Computed values

amorphous Si3N4 with 4.3 NH2 and 4.3 NH per nm², reaction N-H* + Hf(NMe2)4 → N-Hf(NMe2)3* + HNMe2 (Hf(NMe2)4 = tetrakis(dimethylamido)hafnium) at a full inhibitor layer of butanoic acid (bound by nPrCOOH + NH2* → C4H7O2* + NH3; 4.3 per nm²), 1.16 nm² cell, gas at 10 Pa | transition-state theory on HSE06-D3(BJ)//r2SCAN+rVV10 (remark: not checked against measurements; from a constrained structure, not a true saddle; its edge-sharing tetrahedra may be unusually reactive; one patch of a glass that a learned potential made; the final products' energy is unknown; the slab has a lower form; with estimated vibrations) | log10 of the net rate per site in s⁻¹ at 150 °C, ignoring competing reactions -59.8 | log10 of the net rate per site in s⁻¹ at 250 °C, ignoring competing reactions -49.6 | log10 of the net rate per site in s⁻¹ at 350 °C, ignoring competing reactions -42.7
amorphous SiO2 with 4.1 OH per nm², reaction MoOF4 → MoOF3* + F* at a full inhibitor layer of bis(dimethylamino)dimethylsilane (bound by SiMe2(NMe2)2 + H* → SiC4H12N* + C2H7N; 2.1 per nm²), 1.45 nm² cell, gas at 10 Pa | transition-state theory on rev-vdW-DF2//r2SCAN+rVV10 (remark: not checked against measurements; a product has no bond to the surface, and might desorb; from a constrained structure, not a true saddle; one patch of a glass that a learned potential made; the product can fall back, so it assumes a further step that takes 1 s; the slab has a lower form; with estimated vibrations) | log10 of the net rate per site in s⁻¹ at 250 °C, ignoring competing reactions -9.4 | log10 of the net rate per site in s⁻¹ at 400 °C, ignoring competing reactions -9.7 | log10 of the net rate per site in s⁻¹ at 550 °C, ignoring competing reactions -10.4
a-TiO2 slab with 4.1 surface OH per nm², reaction O-H* + HfCl4 → O-HfCl3* + HCl at a full inhibitor layer of butanethiol (bound by BuSH + OH* → C4H9S* + H2O; 2.7 per nm²), 1.46 nm² cell, gas at 10 Pa | transition-state theory on HSE06-D3(BJ)//r2SCAN+rVV10 (remark: not checked against measurements; an unconfirmed saddle; one patch of a glass that a learned potential made; with estimated vibrations) | log10 of the net rate per site in s⁻¹ at 150 °C, ignoring competing reactions -1.5 | log10 of the net rate per site in s⁻¹ at 250 °C, ignoring competing reactions 1.8 | log10 of the net rate per site in s⁻¹ at 350 °C, ignoring competing reactions 3.7
bare ruthenium(0001), reaction thiophene → C4H4S* (with its ring open), 1.01 nm² cell, gas at 10 Pa | transition-state theory on optB88-vdW//r2SCAN+rVV10 (remark: r2SCAN+rVV10 missed its lab check on sticking probabilities) | log10 of the net rate per site in s⁻¹ at 150 °C, ignoring competing reactions 4.4 | log10 of the net rate per site in s⁻¹ at 250 °C, ignoring competing reactions 4.4 | log10 of the net rate per site in s⁻¹ at 350 °C, ignoring competing reactions 4.4 | log10 of the net rate per site in s⁻¹ at 450 °C, ignoring competing reactions 4.3
a-Al2O3 slab with 7.2 surface OH per nm², reaction MoF6 → MoF5* + F* at a full inhibitor layer of acetic acid (bound by AcOH + OH* → C2H3O2* + H2O; 5.4 per nm²), less one molecule per cell,, 1.11 nm² cell, gas at 10 Pa | transition-state theory on optB88-vdW//r2SCAN+rVV10 (remark: not checked against measurements; one patch of a glass that a learned potential made; other bonds change too; the product can fall back, so it assumes a further step that takes 1 s; the reference layer relaxed to a lower form; the slab has a lower form; with estimated vibrations) | log10 of the net rate per site in s⁻¹ at 250 °C, ignoring competing reactions -21.4 | log10 of the net rate per site in s⁻¹ at 400 °C, ignoring competing reactions -19.5 | log10 of the net rate per site in s⁻¹ at 550 °C, ignoring competing reactions -18.2
bare W(110), reaction Ta(NtBu)(NMe2)3 → Ta(NtBu)(NMe2)2* + NMe2* (Ta(NtBu)(NMe2)3 = (tert-butylimido)tris(dimethylamido)tantalum), 1.13 nm² cell, gas at 10 Pa | transition-state theory on rev-vdW-DF2//r2SCAN+rVV10 (remark: this method missed its lab check on sticking probabilities; the product can fall back, so it assumes a further step that takes 1 s) | log10 of the net rate per site in s⁻¹ at 150 °C, ignoring competing reactions 4.0 | log10 of the net rate per site in s⁻¹ at 250 °C, ignoring competing reactions 3.8 | log10 of the net rate per site in s⁻¹ at 350 °C, ignoring competing reactions 3.5 | log10 of the net rate per site in s⁻¹ at 450 °C, ignoring competing reactions 3.2
amorphous MoO3 with an OH density of 4.1 nm⁻², as a model of native Mo oxide, reaction [C4H9O3P]H* + MoO2Cl2 → [C4H9O3P]MoO2Cl* + HCl at a full inhibitor layer of butylphosphonic acid (bound by BuPO3H2 + OH* → PC4H10O3* + H2O; 3.4 per nm²), 1.46 nm² cell, gas at 10 Pa | transition-state theory on ωB97M-V//r2SCAN+rVV10 (remark: not checked against measurements; a chelated product may be lower; from a constrained structure, not a true saddle; one patch of a glass that a learned potential made; with estimated vibrations) | log10 of the net rate per site in s⁻¹ at 250 °C, ignoring competing reactions 0.9 | log10 of the net rate per site in s⁻¹ at 400 °C, ignoring competing reactions 0.5 | log10 of the net rate per site in s⁻¹ at 550 °C, ignoring competing reactions 0.2
bare copper(111), reaction Hf(OtBu)4 → C16H35HfO4* + H* (by C-H scission; Hf(OtBu)4 = tetrakis(tert-butoxo)hafnium) at a full inhibitor layer of acetic acid (bound by AcOH → C2H3O2* + ½ H2; 6.7 per nm²), less one molecule per cell,, 1.48 nm² cell, gas at 10 Pa | transition-state theory on rev-vdW-DF2//r2SCAN+rVV10 (remark: not checked against measurements; assumes that the H is carried off; the inhibitors move aside, over an unknown barrier; with estimated vibrations) | log10 of the net rate per site in s⁻¹ at 150 °C, ignoring competing reactions -21.6 | log10 of the net rate per site in s⁻¹ at 250 °C, ignoring competing reactions -18.6 | log10 of the net rate per site in s⁻¹ at 350 °C, ignoring competing reactions -16.4
amorphous HfO2 with 6.7 OH per nm², reaction O-H* + Hf(NMe2)4 → O-Hf(NMe2)3* + HNMe2 (Hf(NMe2)4 = tetrakis(dimethylamido)hafnium) at a full inhibitor layer of ethanol (bound by EtOH + OH* → C2H5O* + H2O; 5.9 per nm²), 1.19 nm² cell, gas at 10 Pa | transition-state theory on rev-vdW-DF2//r2SCAN+rVV10 (remark: not checked against measurements; a lower path may exist; from a constrained structure, not a true saddle; one patch of a glass that a learned potential made; the final products' energy is unknown; with estimated vibrations) | log10 of the net rate per site in s⁻¹ at 150 °C, ignoring competing reactions -50.9 | log10 of the net rate per site in s⁻¹ at 250 °C, ignoring competing reactions -42.2 | log10 of the net rate per site in s⁻¹ at 350 °C, ignoring competing reactions -36.3
a-Ta2O5 slab with 4.7 surface OH per nm², reaction Ru(EtCp)2 → Ru(EtCp)* + EtCp* (Ru(EtCp)2 = bis(ethylcyclopentadienyl)ruthenium), 1.27 nm² cell, gas at 10 Pa | transition-state theory on r2SCAN+rVV10 (remark: this method missed its lab check on sticking probabilities; a lower path may exist; one patch of a glass that a learned potential made; the product can fall back, so it assumes a further step that takes 1 s; the slab has a lower form; with estimated vibrations) | log10 of the net rate per site in s⁻¹ at 150 °C, ignoring competing reactions -30.8 | log10 of the net rate per site in s⁻¹ at 250 °C, ignoring competing reactions -26.4 | log10 of the net rate per site in s⁻¹ at 350 °C, ignoring competing reactions -24.6 | log10 of the net rate per site in s⁻¹ at 450 °C, ignoring competing reactions -23.3
bare molybdenum(110), reaction MoO2Cl2 → MoO2Cl* + Cl* at a full inhibitor layer of (diethylamino)trimethylsilane (bound by SiMe3(NEt2) → C4H10N* + SiC3H9*; 1.3 per nm²), less one molecule per cell,, 1.54 nm² cell, gas at 10 Pa | transition-state theory on r2SCAN+rVV10 (remark: not checked against measurements; an upper limit; with estimated vibrations) | log10 of the net rate per site in s⁻¹ at 250 °C, ignoring competing reactions 4.2 | log10 of the net rate per site in s⁻¹ at 400 °C, ignoring competing reactions 4.2 | log10 of the net rate per site in s⁻¹ at 550 °C, ignoring competing reactions 4.1
clean TiN(100), reaction RuCp2 → C10H9Ru* + H* (by C-H scission, on the surface's metal atoms; RuCp2 = bis(cyclopentadienyl)ruthenium) at a full inhibitor layer of aniline (bound by aniline → C6H6N* + ½ H2; 4.5 per nm²), 1.78 nm² cell, gas at 10 Pa | transition-state theory on optB88-vdW//r2SCAN+rVV10 (remark: not checked against measurements; from a constrained structure, not a true saddle; its electronic state is in doubt; the final products' energy is unknown; with estimated vibrations) | log10 of the net rate per site in s⁻¹ at 150 °C, ignoring competing reactions -36.3 | log10 of the net rate per site in s⁻¹ at 250 °C, ignoring competing reactions -29.3 | log10 of the net rate per site in s⁻¹ at 350 °C, ignoring competing reactions -24.5